First-principles data

We ran TPSS on SnGeO4 (Cmmm, no. 65) (under biaxial strain of -2.4% in the (100) plane) and found that its directionally averaged hole effective mass (harmonic mean) is 1.306 m_0, its E_strain is 25.34 meV per atom and its mean in-plane normal stress in the tension-positive convention is -13.55 GPa.
We ran GLLB-SC on CaSiCl6 (Fm-3m) (remark: doubtful) and found that its directionally averaged hole effective mass (harmonic mean) is 2.087 m_0.
When Ac2SiCl2 (P-3m1, no. 164) is calculated with TASK (remark: doubtful), the directionally averaged hole effective mass (harmonic mean) is 1.427 m_0.
When CsRb3Pd2H8 (P-4, no. 81) (under an applied pressure of 1 GPa) is calculated with r2SCAN meta-GGA (remark: doubtful), the directionally averaged hole effective mass (harmonic mean) is 8.954 m_0.
We ran DFT (PBEsol) on La2Hf2O5Se2 (I4/mmm) (+1.5% biaxial strain in the (001) plane, other dimensions held) and found that its directionally averaged hole effective mass (harmonic mean) is 0.558 m_0 and its mean in-plane normal stress in the tension-positive convention is 4.297 GPa.
When TlAsP2Te6 (P21, no. 4) is calculated with TASK, the directionally averaged hole effective mass (harmonic mean) is 0.701 m_0.
We ran TASK on RbMgAs (P4/nmm, no. 129) (fixed RbMgSb cell) (remark: doubtful) and found that its directionally averaged hole effective mass (harmonic mean) is 1.088 m_0.
We ran TASK on BaCuPSe4 (I-4, no. 82) and found that its directionally averaged hole effective mass (harmonic mean) is 1.125 m_0.
When Ga3N2P (R32) (on the lattice of Ga3N2As) is calculated with r2SCAN meta-GGA, the directionally averaged hole effective mass (harmonic mean) is 1.853 m_0.
We ran DFT (PBEsol) on KAsZr2O6 (Amm2) (at 6 GPa) and found that its directionally averaged hole effective mass (harmonic mean) is 1.791 m_0.
When Zr2SOH2Br2 (Pm, no. 6) is calculated with r2SCAN+rVV10, the directionally averaged hole effective mass (harmonic mean) is 1.023 m_0 and the median energy of optical transitions is 5.976 eV.
When stibnite Sb2S3 (Pnma) (+1.5% shear strain between [001] and [010]) is calculated with TM, the directionally averaged hole effective mass (harmonic mean) is 0.797 m_0.
We ran r2SCAN meta-GGA on AlBi3Mo4N12 (C2) and found that its directionally averaged hole effective mass (harmonic mean) is 1.003 m_0.
We ran DFT (PBEsol) on Cd2Zn4S5Te (P3, no. 143) (fixed Mg2Zn4S5Te cell) and found that its directionally averaged hole effective mass (harmonic mean) is 0.361 m_0.
We ran r2SCAN meta-GGA on La2SnN2Se2 (I4/mmm) (remark: doubtful) and found that its directionally averaged hole effective mass (harmonic mean) is 0.415 m_0.
When K6ZnCdH10 (I-42m, no. 121) (under biaxial strain of -2% in the (001) plane) is calculated with DFT (PBEsol), the directionally averaged hole effective mass (harmonic mean) is 1.824 m_0, the E_strain is 1.543 meV per atom and the mean in-plane normal stress in the tension-positive convention is -0.628 GPa.
When zinc-blende CdS (F-43m) is calculated with DFT-LDA, the directionally averaged hole effective mass (harmonic mean) is 0.253 m_0. In experiments on CdS (P63mc), the hole mass is 0.8 m_e (300 K).
When C2N2S3 (Pnma, no. 62) is calculated with r2SCAN+D3(BJ), the directionally averaged hole effective mass (harmonic mean) is 2.582 m_0.
When Rb3KCu2Sb2 (Pm) (-3.6% uniaxial strain along [100]) is calculated with GLLB-SC (remark: doubtful), the directionally averaged hole effective mass (harmonic mean) is 2.402 m_0.
We ran r2SCAN meta-GGA on CsMgAlP2 (C2/m, no. 12) (remark: doubtful) and found that its directionally averaged hole effective mass (harmonic mean) is 1.332 m_0.
We ran rVV10 on C10H8ClNO2S (P-1, no. 2) (remark: doubtful) and found that its directionally averaged hole effective mass (harmonic mean) is 5.212 m_0.
We ran r2SCAN+rVV10 on BaTiAs2O8 (P-3, no. 147) (remark: doubtful) and found that its directionally averaged hole effective mass (harmonic mean) is 1.877 m_0.
We ran rSCAN on Ca3HfMn2O9 (P-3m1, no. 164) (fixed Sr3HfMn2O9 cell) and found that its directionally averaged hole effective mass (harmonic mean) is 1.326 m_0 and its largest local spin magnetic moment μ_spin is 2.740 μB.
When RbKSnCl6 (I-4, no. 82) is calculated with LAK (remark: doubtful), the directionally averaged hole effective mass (harmonic mean) is 2.096 m_0.
We ran DFT (PBEsol) on Ca4SbBr5 (C2/m, no. 12) (uniaxially strained by +1.5% along [010]) and found that its directionally averaged hole effective mass (harmonic mean) is 0.523 m_0, its E_strain is 0.875 meV per atom and its uniaxial normal stress (compression negative) is 0.575 GPa.
When C3H9ClSi (P21/m, no. 11) is calculated with rVV10 (remark: doubtful), the directionally averaged hole effective mass (harmonic mean) is 1.872 m_0.
We ran DFT-LDA on BeCd4Te5 (I-4, no. 82) and found that its directionally averaged hole effective mass (harmonic mean) is 0.182 m_0.
When InGa5Al2As8 (C2, no. 5) is calculated with DFT (PBEsol), the directionally averaged hole effective mass (harmonic mean) is 0.104 m_0.
We ran r2SCAN meta-GGA on NaGaCl3Br (Cm, no. 8) (uniaxially strained by -3.6% along [010]) and found that its directionally averaged hole effective mass (harmonic mean) is 1.978 m_0.
We ran DFT (PBEsol) on CsRhS2 (R3m, no. 160) and found that its directionally averaged hole effective mass (harmonic mean) is 1.230 m_0, its G_VRH is 37.20 GPa, its E_VRH is 95.10 GPa, its c11 is 138.2 GPa and its c12 is 52.10 GPa.
We ran WC on calcium selenide (CaSe) (Pm-3m, no. 221) and found that its directionally averaged hole effective mass (harmonic mean) is 0.292 m_0.
We ran rev-vdW-DF2 on TiBr2I2 (Cmmm, no. 65) (under +1.8% shear between [001] and [100]) (remark: doubtful: the gap is so narrow that the bands may be inverted) and found that its directionally averaged hole effective mass (harmonic mean) is 1.207 m_0.